DFT results

At the RPBE level, a (100)-oriented NdRhSi<sub>3</sub> surface [I4mm] shows a H adsorption energy (RPBE) of -0.09 eV, a ΔE_CH<sub>3</sub>* (RPBE) of 0.59 eV and a RPBE-calculated ΔE<sub>ads</sub>(H) − ΔE<sub>ads</sub>(CH<sub>3</sub>) of -0.68 eV.
According to PBE, a (001)-oriented YZrAs surface [P4/nmm] has a workfunction of 2.59 eV.
At the r2SCAN+rVV10 level, a (110)-oriented BaNH surface [Ibam] shows a γ<sub>surf</sub> of 0.37 J m-2.
According to HSE (33% exact exchange) defect energies in mass action, nitrogen-doped MgTe containing 17 mol% ZnTe, with a dopant concentration of 10^15.8 cm⁻³, after growth in 10^0 bar of hydrogen at 700 °C and anion share 0.7 followed by annealing at 600 °C has a log10 p (cm^-3) of 15.66.